DFT results

amorphous TiO2 surface with an OH density of 4.1 nm⁻², tetrakis(dimethylamido)hafnium adsorbed on a full inhibitor layer of pyridine (bound by pyridine + H* → C5H6N*; 1.4 per nm²), 1.46 nm² cell / transition-state theory on optB88-vdW//r2SCAN+rVV10 (remark: not checked against measurements; one patch of a glass that a learned potential made; the reference layer relaxed to a lower form; with estimated vibrations) / Arrhenius activation energy of molecular desorption (250 °C) 1.82 eV / log10 of the rate constant of molecular desorption in s⁻¹ (150 °C) 1.2 / log10 of the rate constant of molecular desorption in s⁻¹ (250 °C) 5.4 / log10 of the rate constant of molecular desorption in s⁻¹ (350 °C) 8.2
isolated neutral Ni–Cu atom pair, lowest electronic state found, spin-unrestricted / scalar-relativistic r2SCAN / net number of unpaired spins (0.6 Å apart) 1 / net number of unpaired spins (0.7 Å apart) 1 / net number of unpaired spins (0.8 Å apart) 5 / net number of unpaired spins (0.9 Å apart) 3 / net number of unpaired spins (1.1 Å apart) 1 / net number of unpaired spins (1.2 Å apart) 1
zinc-blende BP (space group F-43m), Y on B's site, neutral, Y relaxed off the site / PBEsol (partly with r2SCAN force constants) + T-matrix and Boltzmann transport (remark: the same calculation in r2SCAN missed its lab check; may not be converged in the phonon mesh; rough, as it's largely extrapolated to long waves; from a small supercell, whose images affect the defect strongly) / lattice thermal conductivity at 300 K (1e21 defects/cm³) 30.7 W/(m K)
sublimation 1/2 Cu2(C12H30N5Si2)2(s) → CuC12H30N5Si2(g) (C12H30N5Si2 has SMILES CN(C)C(=N[Si](C)(C)C)N=C([N-][Si](C)(C)C)N(C)C), molecular crystal, space group C2/c, 2 formula units per primitive cell / rev-vdW-DF2 (remark: this method missed its lab check on differences between like compounds; this functional's sublimation energies depend on the pseudopotentials) / static sublimation energy (no vibrations) 222.9 kJ/mol / sublimation enthalpy at 298 K (estimated as the static energy minus 2RT) 218.0 kJ/mol
amorphous Si4O5N2 network, reaction Si-N + HF → Si-F + H-N of one molecule with one Si-N bond, at one 1.71 Å bond picked as typical, with the attacked Si bonded to 1 O and 3 N, and the leaving N to 3 Si at angles of 113° and 119° to the bond, with the molecule beside it, before it reacts / r2SCAN+rVV10 (remark: a learned potential made the glass) / distance from the attacked Si to the leaving N 1.71 Å / distance from the attacked Si to the molecule's F 3.39 Å / distance from the molecule's F to the transferred H 0.95 Å / distance from the leaving N to the transferred H 3.45 Å
PtO on Pt(111) / rev-vdW-DF2 / zero-point energy change on adsorption 0.03 eV / net Bader charge on the adsorbate -0.04 e / work function change on adsorption (one adsorbate per 1.29 nm²) 0.40 eV / highest harmonic wavenumber of the adsorbate 861 cm-1
a-SiO2 (4.1 OH/nm²), band of the symmetric C-H stretch of CH3 bonded to O (2 modes per cell) at the reacting site after the step O-H* + Si(nPr)(OMe)3 → O-Si(nPr)(OMe)2* + MeOH, 1.5 nm² cell / rev-vdW-DF2 (remark: one small patch, and a learned potential made the glass; the product may have lower forms) / mean length of the stretching bonds 1.102 Å
CsCl-type CaHg (space group Pm-3m, No. 221), r2SCAN structure / LAK + Boltzmann transport with a constant mean free path (remark: not checked against measurements) / transverse orbital magnetoresistance Δρ/ρ (averaged over three axes, with field times mean free path at 100 T nm) 1.5 % / transverse orbital magnetoresistance Δρ/ρ (averaged over three axes, with field times mean free path at 1000 T nm) 29 % / longitudinal orbital magnetoresistance Δρ/ρ (averaged over three axes, with field times mean free path at 100 T nm) 0.28 % / longitudinal orbital magnetoresistance Δρ/ρ (averaged over three axes, with field times mean free path at 1000 T nm) 4.4 %